Calculated properties

We ran HISS on a Ga vacancy near the interface of SiO2 on the polar faces of Al0.25Ga0.75N (3.9 Å into the Al0.25Ga0.75N from interface 2, the N face, (000-1), of Al0.25Ga0.75N against SiO2, at a site bonded to 4 N) (remark: one site in one model; not converged with the cell's size; an unsure charge correction; the same calculation in HSE06 missed its lab check) and found that its Fermi level position above the Al0.25Ga0.75N VBM where the stable charge state changes between -1 and -2 is 2.02 eV and its Fermi level position above the Al0.25Ga0.75N VBM where the stable charge state changes between -2 and -3 is 2.68 eV. We ran HISS on Se substituted for the threefold N of a dangling bond backed by two Al and one Ga, near the interface of Si3N4 with the polar faces of Al0.25Ga0.75N (1.0 Å deep in Al0.25Ga0.75N, interface 2, N-face (000-1) Al0.25Ga0.75N/Si3N4) (remark: one site in one model; the carrier is trapped on other atoms nearby; its depth differs with its charge; the same calculation in HSE06 missed its lab check) and found that its Fermi level position above the Al0.25Ga0.75N VBM where the stable charge state changes between +2 and +1 is 1.18 eV.